First-principles data

Compound; Case; Functional; Remark; Relative potential energy (reference: substrate at rest, projectile far from the surface) [eV]
bare Pt(111); one impact of a neutral 6.8 eV Xe atom, incident at 30° from the normal, on a line that passes 0.83 Å from Pt at the top and 1.94 Å from Pt at the top, slab at 0 K, at the moment of the greatest force on the projectile; r²SCAN+rVV10 on r²SCAN geometries; "not checked against measurements; one trajectory, not a mean"; 3.69